Pm-3m ScPd3(110) on P213 ZrOS(110) | r²SCAN+rVV10 (remark: this method failed a lab check: work of separation) | work of separation W_sep: 1.81 J/m^2
NaCl(100) [Fm3̄m] on a Ca₃WO₆(001) [P2₁/c] substrate | r²SCAN+rVV10 | work of separation W_sep: 0.97 J/m^2 | shortest film–substrate distance: 2.25 angstrom | interface dipole potential step ΔV: 0.52 eV
MoS₂(0001) [P6₃/mmc] on a CuPN₂(110) [I4̄2d] substrate | r²SCAN+rVV10 | work of separation W_sep: 0.47 J/m^2 | shortest film–substrate distance: 2.26 angstrom | interface dipole potential step ΔV: -0.39 eV
In(101)/YB₆(111) | r²SCAN+rVV10 | work of separation W_sep: 0.96 J/m^2 | work of adhesion (capped at twice the metal surface energy): 0.96 J/m^2 | equilibrium interface separation d_eq: 2.27 angstrom
LiAlGe(110) [F4̄3m] on a ThOSe(001) [P4/nmm] substrate | r²SCAN+rVV10 | work of separation W_sep: 0.68 J/m^2 | shortest film–substrate distance: 2.41 angstrom | interface dipole potential step ΔV: -0.97 eV
Cmcm ScGe(001) on R-3 CaSnF6(01-12) | r²SCAN+rVV10 (remark: this method failed a lab check: work of separation) | work of separation W_sep: 1.60 J/m^2
Pm-3m Ti3InN(111) on P63/m Si3N4(10-10) | r²SCAN+rVV10 (remark: this method failed a lab check: work of separation) | work of separation W_sep: 3.27 J/m^2
In₂Ge₂O₇(010) [C2/m] on a HfO₂(001) [P4₂/nmc] substrate | r²SCAN+rVV10 | work of separation W_sep: 1.73 J/m^2 | shortest film–substrate distance: 2.07 angstrom | interface dipole potential step ΔV: -0.68 eV